Computed values

CrB-type CaSi (Cmcm), Y substituting for Ca, 1 in 16 | PET-OMat-S (machine-learned potential) | substitution energy E_sub -0.35 eV
orthorhombic TaWCN (Pmm2, orthorhombic), P replacing C, substitution level 1/8 | r²SCAN (remark: doubtful: it includes the strain energy of another functional's geometry) | substitution energy E_sub 1.30 eV
rutile GeO2, Bi replacing Ge, substitution level 1/8 | GGA-PBEsol | substitution energy E_sub 4.15 eV
rhombohedral Si2CGe (R3m, rhombohedral), Al replacing Si (3-fold site), substitution level 1/14 | revPBE (remark: doubtful: it includes the strain energy of another functional's geometry) | substitution energy E_sub -1.74 eV
cubic Ti4C3N (Pm-3m, cubic), vanadium replacing Ti (next to 4 C and 2 N), substitution level 1/16 | LDA (remark: doubtful: it includes the strain energy of another functional's geometry) | substitution energy E_sub 1.19 eV
hexagonal SnMoS4 (P-6m2, hexagonal), Nb replacing Mo, substitution level 1/4 | PET-OMAD-S+D3(BJ) (machine-learned potential) | substitution energy E_sub -1.12 eV
1T-TiSe2 (P-3m1), Nb substituting for Ti, under -3.6% of biaxial strain in the (0001) plane, 1 in 9 | r²SCAN (remark: doubtful: it includes the strain energy of another functional's geometry) | substitution energy E_sub 1.07 eV
monoclinic GeSi2N4 (Pm, monoclinic), Al replacing Ge (site 1 of 2), substitution level 1/4 | GGA-PBEsol | substitution energy E_sub -1.00 eV